rigid-ion Morse (force field) predicts that MgZnO2 [P3m1, no. 156] has a volume per atom of 11.8 Å³/atom.
PBE+U predicts that Mn9Ni3O16 [C2, no. 5] has a volume per atom of 11.4 Å³/atom.
PBE+D3(BJ) predicts that In2SeS [P-6m2] (P-6m2 order with 33% unlike pairs) has a volume per atom of 27.9 Å³/atom.
rVV10 predicts that GeSb2Te4 [R-3m, no. 166] has a volume per atom of 31.6 Å³/atom.